## Pd$_{2}$CuAu in P4/mmm
PBEsol results
mass per unit volume: 13.70 g/cm^3
mean NN distance: 2.634 Å
a-axis length: 2.791 Å
unit-cell parameter c: 7.366 Å
average of the 12 shortest interatomic distances from the Cu site: 2.652 Å

## CuAl$_{2}$AsS$_{2}$ in I-4m2
HSE06 results
mass per unit volume: 3.544 g/cm^3
mean NN distance: 2.330 Å
a-axis length: 3.841 Å
unit-cell parameter c: 16.30 Å
average of the 4 shortest interatomic distances from the Al site: 2.360 Å

## TaInF$_{6}$ in Fm-3m
HSE06 results
mass per unit volume: 3.189 g/cm^3
mean NN distance: 2.021 Å
a-axis length: 9.485 Å

## ordered ScAgAl$_{0.25}$In$_{0.75}$ in Imm2
r2SCAN results
mass per unit volume: 6.683 g/cm^3
mean NN distance: 2.805 Å
a-axis length: 4.669 Å
lattice constant b: 12.91 Å
unit-cell parameter c: 8.104 Å
average distance from In to its 3 nearest neighbors: 2.721 Å

## CaCdC$_{2}$N$_{4}$ in R-3m, superlattice with 2/2 periodicity
r2SCAN results
mass per unit volume: 3.470 g/cm^3
mean NN distance: 1.527 Å
a-axis length: 3.622 Å
unit-cell parameter c: 58.78 Å
average distance from Cd to its 6 nearest neighbors: 2.399 Å
average distance from Ca to its 6 nearest neighbors: 2.443 Å

## Al$_{2}$GaN$_{2}$As in P3m1
r2SCAN results
mass per unit volume: 4.531 g/cm^3
mean NN distance: 2.006 Å
a-axis length: 3.328 Å
unit-cell parameter c: 8.661 Å
average distance from the Al site to the atoms in its nearest-neighbour shell: 1.980 Å

## Bi$_{2}$Sn$_{3}$P$_{6}$ in R3m
r2SCAN results
mass per unit volume: 6.405 g/cm^3
mean NN distance: 2.685 Å
a-axis length: 3.963 Å
unit-cell parameter c: 54.90 Å
average distance from the P site to the atoms in its nearest-neighbour shell: 2.738 Å

## ScAuTe$_{3}$ in Cmc2$_{1}$
r²SCAN+D3(BJ) results
mass per unit volume: 7.532 g/cm^3
mean NN distance: 2.757 Å
a-axis length: 3.999 Å
lattice constant b: 20.62 Å
unit-cell parameter c: 6.681 Å
average of the 4 shortest interatomic distances from the Au site: 2.740 Å

## Hf$_{2}$RuRh in Fm-3m
r2SCAN results
mass per unit volume: 13.77 g/cm^3
mean NN distance: 2.801 Å
a-axis length: 6.468 Å
average of the 8 shortest interatomic distances from the Hf site: 2.801 Å

## BaSrBiSbO$_{6}$ in Cm
HSE06 results
mass per unit volume: 7.133 g/cm^3
mean NN distance: 2.146 Å
a-axis length: 10.28 Å
lattice constant b: 5.976 Å
unit-cell parameter c: 6.023 Å
β (conventional cell): 124.9 degrees

## Au2CuIn in I4/mmm
r2SCAN results
mass per unit volume: 14.00 g/cm^3
mean NN distance: 2.842 Å
a-axis length: 4.226 Å
unit-cell parameter c: 7.600 Å
average of the 12 shortest interatomic distances from the Au site: 2.891 Å

## Rb$_{2}$CdO$_{2}$ in Ibam
r2SCAN results
mass per unit volume: 4.920 g/cm^3
mean NN distance: 2.446 Å
a-axis length: 6.482 Å
lattice constant b: 10.88 Å
unit-cell parameter c: 6.038 Å
average of the 4 shortest interatomic distances from the Cd site: 2.232 Å

## SrO in P6$_{3}$/mmc
r2SCAN results
mass per unit volume: 4.236 g/cm^3
mean NN distance: 2.465 Å
a-axis length: 4.270 Å
unit-cell parameter c: 5.144 Å
minimum pair distance r$_{min}$ around Sr sites: 2.465 Å
observed: SrO (Fm-3m): density 5.04 g/cm³

## Ta$_{4}$AlC$_{2}$As in P-6m2
r2SCAN results
mass per unit volume: 12.35 g/cm^3
mean NN distance: 2.332 Å
a-axis length: 3.208 Å
unit-cell parameter c: 12.82 Å
average of the 12 shortest interatomic distances from the Al site: 3.030 Å

## InHOSe in P2$_{1}$/m
r2SCAN results
mass per unit volume: 5.092 g/cm^3
mean NN distance: 1.645 Å
a-axis length: 6.059 Å
lattice constant b: 3.798 Å
unit-cell parameter c: 6.387 Å
β (conventional cell): 110.7 degrees

## YNb$_{2}$Ni$_{2}$ in I4/mmm
r2SCAN results
mass per unit volume: 7.303 g/cm^3
mean NN distance: 2.560 Å
a-axis length: 3.994 Å
unit-cell parameter c: 11.18 Å
average of the 4 shortest interatomic distances from the Nb site: 2.592 Å